Task: estimate the r2SCAN+rVV10 result for the reaction Mo(cht)(CO)3 → Mo(cht)(CO)2* + CO* (Mo(cht)(CO)3 = tricarbonyl(cycloheptatriene)molybdenum) at a full inhibitor layer of 3-hexyne (bound by hexyne → C6H9* + ½ H2; 3.3 per nm²) on bare Mo(110) slab (1.54 nm² surface unit cell) (remark: a spectator ligand has slipped on or left its metal; an unconfirmed saddle).
Answer: transition-state Mo-C distance of the reacting pairs, shorter of the two 2.49 Å and longer active Mo-C distance in the transition state 3.14 Å

Q: What does PBEsol on r2SCAN+rVV10 geometries give for rutile TiO2 with 2 Al_Ti and 1 V_O per 16-f.u. cell (film orientation: (001), biaxial strain: +2%, space group: Cm, configuration: lowest in energy found, axes: ideal rutile cell with a ≤ b) (remark: this method missed its lab check; the rutile cell can't hold a distortion that may lower it)?
A: The ε∞ along a is 6.00, the ion-clamped dielectric constant along b is 6.00 and the optical dielectric constant along the c axis is 7.60.

Q: What does r2SCAN + T-matrix and Boltzmann transport give for Er at the Ga position in monoclinic Ga2O3 (neutral defects on octahedrally coordinated Ga sites at 1×10²⁰ cm⁻³, orientation-averaged) (remark: this method missed its lab check)?
A: The κ_lat at 300 K with the defects modeled as pure mass disorder is 16.3 W m⁻¹ K⁻¹ and the lattice thermal conductivity at 300 K with defect scattering from force-constant changes only is 16.1 W m⁻¹ K⁻¹.

Task: estimate the optB88-vdW//r2SCAN+rVV10 result for the reaction MoCl5 → MoCl4* + Cl* at a full inhibitor layer of HCOOH (bound by HCOOH → CHO2* + ½ H2; 5.6 per nm²) on bare TiN(100) surface (1.78 nm² surface unit cell) (remark: not checked against measurements; a product has no bond to the surface, and might desorb).
Answer: reaction energy to the adsorbed products, relative to the separated reactants 0.36 eV

Q: What does HSE06 give for titanium aluminum nitride (Ti3AlN) (No. 221) (cell and coordinates from the r²SCAN meta-GGA) (remark: the lattice has imaginary phonons at 295 K in one or more functionals)?
A: The ρ₀λ product (constant mean free path approximation) is 21.3 ×10⁻¹⁶ Ω m².

Q: What does r2SCAN+rVV10 give for one H2O molecule in phosphosilicate glass (PSG) with P:Si = 1:8 (Si32P4O74 model) (transition state at the bottleneck of one cell, in a ring of 8 Si, 1 P and 9 O atoms, centered 2.15 Å from the nearest atom of the unperturbed glass, shortest contact H–O 1.78 Å) (remark: the glass is a bond-switching model)?
A: The harmonic vibrational frequency of the guest's 7th highest mode with the glass atoms frozen is 240 cm-1 and the harmonic vibrational frequency of the guest's 8th highest mode with the glass atoms frozen is 220 cm-1.

Q: What does r2SCAN-D4//ωB97X-D3(BJ) give for the gas-phase dissociative ionization e⁻ + MoSF2 → MoSF⁺ + F + 2 e⁻ (remark: not checked against measurements)?
A: The 0 K thermochemical limit for the reaction is 13.86 eV.

Q: What does r²SCAN give for vacancy-assisted Au migration in titanium nitride (Ti2N) (No. 136) (Ti sublattice, paired with V_Ti, rich limits at the elemental references or the onset of spontaneous vacancy formation, other compounds not considered) (remark: this method missed its lab check; diffusion in real samples may be far faster)?
A: The Ti-rich activation energy for diffusion via equilibrium vacancies is 4.69 eV and the N-rich activation energy for diffusion via equilibrium vacancies is 2.48 eV.

Q: What does transition-state theory on HSE06-D3(BJ)//r2SCAN+rVV10 give for the reaction HfCl4 → HfCl3* + Cl* at a full inhibitor layer of 2,2,6,6-tetramethyl-3,5-heptanedione (enol) (bound by Hthd + OH* → C11H19O2* + H2O; 1.7 per nm²), less one molecule per cell, on amorphous HfO2 with 6.7 OH per nm² (1.19 nm² cell, gas at 10 Pa) (remark: not checked against measurements; one patch of a glass that a learned potential made; the product can fall back, so it assumes a further step that takes 1 s; with estimated vibrations)?
A: The lg(r_net / s⁻¹) per site, competing pathways excluded, T = 150 °C is 0.6, the lg(r_net / s⁻¹) per site, competing pathways excluded, T = 250 °C is 0.7 and the lg(r_net / s⁻¹) per site, competing pathways excluded, T = 350 °C is 0.7.

Task: estimate the r2SCAN+rVV10 on rescaled rev-vdW-DF2 geometries result for S in place of one Ru atom 2.1 Å below the Ru(0001) surface (remark: the same calculation in rev-vdW-DF2 missed its lab check on pure metals).
Answer: E_sub (S from H2S(g) − H2(g), Ru to Ru(s)) 2.00 eV and segregation energy relative to the equivalent site 4.2 Å below the surface (negative if this site is favored) -0.03 eV

Task: estimate the r²SCAN result for an O atom (bonded to 1 In, 1 Ga and 1 Zn; to 2 In, 1 Ga and 1 Zn without the defect; 2.84 Å from the defect) at an O vacancy (charge 0; the missing O was bonded to 3 In and 1 Zn; nearest metals Zn at 1.7 Å, In at 1.8 Å, In at 2.2 Å, In at 2.6 Å and Zn at 3.5 Å) in In-Ga-Zn oxide (amorphous, 2:1:1 metal atomic ratio) (remark: not checked against measurements; a learned potential made the glass; with the core hole its sign may differ).
Answer: initial-state ΔBE(O 1s) vs. the O mean in the defect-free film -0.11 eV and initial-state O 1s core-level shift (CLS) from the same atom's binding energy in the pristine structure 0.01 eV

Task: estimate the r2SCAN+rVV10 result for the etch step (*Ge)(*GeH)(*Si)SiF + HF(g) + H2O(g) → (*GeH)(*Si)SiF2 + *GeH + H2O(g) (HF breaking the Si-Ge back bond, with H2O as the proton's relay) on H/Si0.5Ge0.5(100)-(2×1) at a coverage of one H on each dimer atom (1.22 nm² surface cell, reaction at Si breaking its 2.39 Å bond, initial-state bond distances 1.61 Å (F), 2.36 Å (Si), 2.39 Å (Ge) and 2.46 Å (Ge)) (remark: one random arrangement of the alloy; the saddle covers only a later part of the step).
Answer: change in the slab's outward dipole per simulation cell on going from the unreacted surface to the saddle point 0.21 e Å, Hirshfeld partial charge on the reacting germanium in the transition state -0.08 e, Hirshfeld partial charge on the reacting silicon in the transition state 0.28 e, Hirshfeld partial charge on the reacting fluorine in the transition state -0.17 e and Hirshfeld partial charge on the reacting oxygen in the transition state -0.10 e

Task: estimate the r2SCAN-D4//ωB97X-D3(BJ) result for cleavage of the BCl–AsH3 bond in gas-phase BCl(AsH3) (remark: not checked against measurements; the neutral has a lower form).
Answer: dissociation energy at 0 K 0.08 eV

Task: estimate the r²SCAN result for a Ga atom (bonded to 4 O; to 5 O without the defect; 2.31 Å from the defect) at an O vacancy (charge 0; the missing O was bonded to 2 Ga and 3 Zn; nearest metals Zn at 1.7 Å, Ga at 1.7 Å, Ga at 2.3 Å, Zn at 2.4 Å and Zn at 2.5 Å) in low-density a-InGaZnO4 (ρ = 5.53 g/cm³) (remark: such values missed their lab check; a learned potential made the glass).
Answer: ⁷¹Ga QCC (C_Q) -19.5 MHz and asymmetry parameter η of the electric field gradient tensor 0.84

Q: What does G0W0 from r2SCAN + r2SCAN relaxation energies give for S at the O position in C-type Dy2O3 (remark: an unsure finite-size correction; the host's gap may be too narrow; not converged with the cell's size; not checked against measurements; 4f levels left out)?
A: The (+4/+6) charge transition level above the VBM is 0.78 eV.

Q: What does r²SCAN give for an In atom (bonded to 4 O; to 5 O without the defect; 2.54 Å from the defect) at an O vacancy (charge +2; the missing O was bonded to 4 In; nearest metals In at 2.1 Å, In at 2.4 Å, In at 2.6 Å, In at 2.6 Å and Zn at 3.4 Å) in In-Ga-Zn oxide (amorphous, 10:1:1 metal atomic ratio) (remark: not checked against measurements; a learned potential made the glass; without the cell's charged background, about 0.2 eV higher per unit of positive charge; with the core hole its sign may differ)?
A: The initial-state ΔBE(In 1s) vs. the In mean in the defect-free film is 0.67 eV and the initial-state In 1s core-level shift (CLS) from the same atom's binding energy in the pristine structure is 0.31 eV.

Task: estimate the r2SCAN-D4/SMD//B3LYP-D4 result for the cleavage of the Ge–Si bond by aqueous F⁻ in the Ge(SiH3)(OH)2-SiH3 cluster model of SiGe (plus 4 explicit H2O, etchant conc. 1 M, proceeding associatively) (remark: this method missed its lab check; the change with temperature is unreliable; ωB97M-V's barriers for Ge and SiGe are far above those from measured etch rates).
Answer: common logarithm of the transition-state theory (TST) rate per bond per second in 1 molar etchant at 80 °C -5.9

Q: What does ωB97X-D3(BJ) give for an intermediate of the gas-phase ligand exchange Sc(N(CH3)2)3 + AlH3 → ScH(N(CH3)2)2 + AlH2(N(CH3)2) (singlet spin state, old bonds retained alongside the new)?
A: The Sc–N distance (bond broken in the reaction) is 2.21 Å, the Mayer bond index of the Sc-N bond that the reaction cleaves is 0.43, the Al–H distance (bond broken in the reaction) is 1.71 Å, the Mayer bond index of the Al-H bond that the reaction cleaves is 0.56, the r_Sc–H (bond formed during the reaction) is 2.03 Å and the Sc-H Mayer bond order (bond formed by the reaction) is 0.41.

Q: What does r²SCAN give for a free-standing 0.61 nm thick (110) film of NiAl (Pm-3m) (3 atomic layers, with 8.6 O atoms/nm² adsorbed in an ordered layer on the top face, 300 K, current along [1-10]) (remark: not checked against measurements)?
A: The Sharvin conductance per unit width is 3.06 G₀/nm, the ballistic conductance per unit cross-sectional area is 0.390 ×10¹⁵ S/m², the specific ballistic conductance (G/A) divided by its bulk value is 0.379, the conductivity normalised by its bulk value at the same constant τ is 0.213 and the ballistic conductance relative to the clean film along the same crystal direction is 0.458.

Q: What does RPBE//rev-vdW-DF2 give for the CHCHCHCO adsorbate on Cu(111) (remark: the same calculation in rev-vdW-DF2 missed its lab check)?
A: The E_f [CH4(g)/H2O(g)/H2(g) reference] is 7.91 eV.

Task: estimate the r²SCAN result for the hcp Ru(0001) / Al2Mo-terminated R-3c Al5Mo(0001) junction (layers bottom-up, 3:1 surface cells, max. strain 2.3%, close-packed directions parallel) (remark: this method missed its lab check; an idealized interface).
Answer: Wad of the Ru/Al5Mo interface with Ru below 4.75 J m⁻²

Q: What does r2SCAN-D4/SMD//B3LYP-D4 give for H2PO4⁻-mediated Si–N bond breaking in the SiF3-N(SiH3)2 cluster model of silicon nitride in water (plus 3 explicit H2O, etchant conc. 1 M, proceeding associatively) (remark: this method missed its lab check)?
A: The Gibbs free energy change for forming the third intermediate (adduct) from the isolated reactants at 25 °C is -3.8 kJ/mol, the free energy of the H-transfer transition state TS4 relative to the isolated reactants at 25 °C is 0.0 kJ/mol, the free energy of the adduct INT4 relative to the isolated reactants at 25 °C is -20.5 kJ/mol, the G(fifth intermediate, adduct) − G(separated reactants) at 25 °C is -24.0 kJ/mol, the free energy of the sixth transition state (Si-N bond breaking) relative to the isolated reactants at 25 °C is -18.7 kJ/mol and the ΔGPC relative to isolated reactants (T = 25 °C) is -42.3 kJ/mol.

Q: What does HSE06 ΔSCF on r2SCAN geometries give for a substitutional Sn dopant adjacent to a H interstitial in diamond (C) (charge +1, atom: C with 1 H at 1.03 Å, 3 C at 1.55 Å and 1 Sn at 1.95 Å, 1.0 Å from the defect) (remark: such values missed their lab check; it made C-H's shift too negative)?
A: The C 1s core-level shift (CLS) referenced to the ideal bulk crystal is 0.57 eV.

Task: estimate the PBE0-D3(BJ) result for the gas-phase reaction GaEt3(OH2) → GaEt3 + H2O (remark: this method missed its lab check).
Answer: BDE_298 35.1 kJ/mol and ΔS_rxn at 298 K and 1 bar 132 J/(mol K)